At the transition-state theory on optB88-vdW//r²SCAN+rVV10 level, the reaction Hf(MeCp)2Me(OMe) → Hf(MeCp)2(OMe)* + Me* (Hf(MeCp)2Me(OMe) = methoxo(methyl)bis(methylcyclopentadienyl)hafnium) at a full inhibitor layer of pyridine (bound by pyridine → C5H4N* + ½ H2; 4.7 per nm²) on clean W(110) surface (surface cell area 1.48 nm², p = 10 Pa) (remark: not checked against measurements; from a constrained structure, not a true saddle; with estimated vibrations) shows a log10[k(250 °C)/s⁻¹] for the adsorbed precursor state reacting of -35.5.
At the transition-state theory on rev-vdW-DF2//r²SCAN+rVV10 level, the reaction O-H* + Mo(NtBu)2(NMe2)2 → O-Mo(NtBu)2(NMe2)* + HNMe2 (Mo(NtBu)2(NMe2)2 = bis(tert-butylimido)bis(dimethylamido)molybdenum) at a full inhibitor layer of (dimethylamino)trimethylsilane (bound by SiMe3(NMe2) + H* → SiC3H9* + C2H7N; 2.7 per nm²) on amorphous Al2O3 with 7.2 OH/nm² (surface cell area 1.11 nm², p = 10 Pa) (remark: not checked against measurements; crowded by its periodic images; one patch of a glass that a learned potential made; the slab has a lower form; with estimated vibrations) shows a log10[k(250 °C)/s⁻¹] for the adsorbed precursor state reacting of -18.3.
According to transition-state theory on rev-vdW-DF2//r²SCAN+rVV10, the reaction N-H* + Hf(NMe2)4 → N-Hf(NMe2)3* + HNMe2 (Hf(NMe2)4 = tetrakis(dimethylamido)hafnium) at a full inhibitor layer of bis(dimethylamino)dimethylsilane (bound by SiMe2(NMe2)2 + H* → SiC4H12N* + C2H7N; 2.0 per nm²), less one molecule per cell, on β-Si3N4(0001) surface terminated with 6.0 OH nm⁻² and 6.0 NH nm⁻² (surface cell area 1.50 nm², p = 10 Pa) (remark: not checked against measurements; an unconfirmed saddle; other bonds change too; the slab has a lower form; with estimated vibrations) has a log10[k(250 °C)/s⁻¹] for the adsorbed precursor state reacting of -6.4.
According to transition-state theory on rev-vdW-DF2//r²SCAN+rVV10, the reaction HfCp2Me2 → Hf(C5H5)2Me* + Me* (HfCp2Me2 = bis(cyclopentadienyl)dimethylhafnium) on clean TiN(100) surface (surface cell area 1.16 nm², p = 10 Pa) (remark: this method missed its lab check on sticking probabilities) has a log10[k(250 °C)/s⁻¹] for the adsorbed precursor state reacting of 2.2.
At the transition-state theory on optB88-vdW//r²SCAN+rVV10 level, the reaction O-[C3H9Si]* + MoOF4 → O-MoOF3* + [C3H9Si]F at a full inhibitor layer of (dimethylamino)trimethylsilane (bound by SiMe3(NMe2) + H* → SiC3H9* + C2H7N; 2.8 per nm²), less one molecule per cell, on amorphous SiO2 with 4.1 OH/nm² (surface cell area 1.45 nm², p = 10 Pa) (remark: not checked against measurements; one patch of a glass that a learned potential made; the slab has a lower form; with estimated vibrations) shows a log10[k(400 °C)/s⁻¹] for the adsorbed precursor state reacting of 0.7.
At the transition-state theory on optB88-vdW//r²SCAN+rVV10 level, the reaction O-H* + HfCp2Cl2 → O-Hf(C5H5)Cl2* + CpH (HfCp2Cl2 = dichlorobis(cyclopentadienyl)hafnium) at a full inhibitor layer of butanethiol (bound by BuSH + OH* → C4H9S* + H2O; 3.3 per nm²), less one molecule per cell, on amorphous HfO2 with 6.7 OH/nm² (surface cell area 1.19 nm², p = 10 Pa) (remark: not checked against measurements; from a constrained structure, not a true saddle; one patch of a glass that a learned potential made; with estimated vibrations) shows a log10[k(250 °C)/s⁻¹] for the adsorbed precursor state reacting of 0.0.
According to transition-state theory on rev-vdW-DF2//r²SCAN+rVV10, the reaction [C2H3O2]* + Hf(NO3)4 → NO3* + [C2H3O2]Hf(NO3)3* at a full inhibitor layer of acetic acid (bound by AcOH → C2H3O2* + ½ H2; 7.6 per nm²) on clean Ru(0001) surface (surface cell area 1.57 nm², p = 10 Pa) (remark: not checked against measurements; an inhibitor lifts off the surface, over an unknown barrier; an unconfirmed saddle; the adsorbed precursor is ionized, so this holds only at about one per cell; with estimated vibrations) has a log10[k(250 °C)/s⁻¹] for the adsorbed precursor state reacting of 5.1.
According to transition-state theory on HSE06-D3(BJ)//r²SCAN+rVV10, the reaction Si-H* + SiH3Me → Si-SiH2Me* + H2 (SiH3Me = methylsilane) on H-terminated Si(100)-(2×1), one H per surface dimer atom (surface cell area 1.18 nm², p = 10 Pa) (remark: r2SCAN+rVV10 missed its lab check on sticking probabilities; with estimated vibrations) has a log10[k(250 °C)/s⁻¹] for the adsorbed precursor state reacting of -9.3.
According to transition-state theory on rev-vdW-DF2//r²SCAN+rVV10, the reaction benzotriazole → C6H5N3* (with its ring open) on bare Cu(111) (0.88 nm² cell, gas at 10 Pa) (remark: this method missed its lab check on sticking probabilities; with estimated vibrations) has a log10[k(250 °C)/s⁻¹] for the adsorbed precursor state reacting of 3.7.
At the transition-state theory on ωB97M-V//r²SCAN+rVV10 level, the reaction SiH3Me → SiH2Me* + H* (SiH3Me = methylsilane) on Si0.5Ge0.5(100)-(2×1), with one Cl on each dimer atom (1.22 nm² cell, gas at 10 Pa) (remark: r2SCAN+rVV10 missed its lab check on sticking probabilities; one random arrangement of the alloy; with estimated vibrations) shows a log10[k(250 °C)/s⁻¹] for the adsorbed precursor state reacting of -8.2.
At the transition-state theory on HSE06-D3(BJ)//r²SCAN+rVV10 level, the reaction C5H13O2Si* + H2O → C5H14O3Si + H* at a full inhibitor layer of trimethoxy(propyl)silane (bound by Si(nPr)(OMe)3 + H* → SiC5H13O2* + CH4O; 2.0 per nm²) on amorphous TiO2 with 4.1 OH per nm² (1.46 nm² cell, gas at 10 Pa) (remark: r2SCAN+rVV10 missed its lab check on layers' densities and losses; one patch of a glass that a learned potential made; the reference surface relaxed to a lower form) shows a log10[k(250 °C)/s⁻¹] for the adsorbed precursor state reacting of -5.0.
According to transition-state theory on optB88-vdW//r²SCAN+rVV10, the reaction O-H* + Hf(NMe2)4 → O-Hf(NMe2)3* + HNMe2 (Hf(NMe2)4 = tetrakis(dimethylamido)hafnium) at a full inhibitor layer of butanethiol (bound by BuSH + OH* → C4H9S* + H2O; 3.0 per nm²) on hydroxylated monoclinic ZrO2(-111), with 4.5 bridging OH per nm² (1.33 nm² cell, gas at 10 Pa) (remark: not checked against measurements; with estimated vibrations) has a log10[k(250 °C)/s⁻¹] for the adsorbed precursor state reacting of -7.2.
According to transition-state theory on optB88-vdW//r²SCAN+rVV10, the reaction N-H* + SiH3Me → N-SiH2Me* + H2 (SiH3Me = methylsilane) on amorphous Si2N2O (1.7 NH2/nm², 3.4 OH/nm², 3.4 NH/nm²) (surface cell area 1.18 nm², p = 10 Pa) (remark: r2SCAN+rVV10 missed its lab check on sticking probabilities; its edge-sharing tetrahedra may be unusually reactive; one patch of a glass that a learned potential made; the slab has a lower form; with estimated vibrations) has a log10[k(250 °C)/s⁻¹] for the adsorbed precursor state reacting of -3.1.
At the transition-state theory on optB88-vdW//r²SCAN+rVV10 level, the reaction O-H* + MoCl5 → O-MoCl4* + HCl at a full inhibitor layer of ethanol (bound by EtOH + OH* → C2H5O* + H2O; 5.6 per nm²), less one molecule per cell, on Cu2O(100) with 5.6 bridging OH/nm² (model of native copper oxide) (surface cell area 1.43 nm², p = 10 Pa) (remark: not checked against measurements; an unconfirmed saddle; with estimated vibrations) shows a log10[k(400 °C)/s⁻¹] for the adsorbed precursor state reacting of 7.3.
According to transition-state theory on rev-vdW-DF2//r²SCAN+rVV10, the reaction [C4H9S]* + InMe3 → Me* + [C4H9S]InMe2* (InMe3 = trimethylindium) at a full inhibitor layer of butanethiol (bound by BuSH → C4H9S* + ½ H2; 5.9 per nm²), less one molecule per cell, on clean Mo(110) surface (surface cell area 1.54 nm², p = 10 Pa) (remark: not checked against measurements; from a constrained structure, not a true saddle; with estimated vibrations) has a log10[k(250 °C)/s⁻¹] for the adsorbed precursor state reacting of 11.2.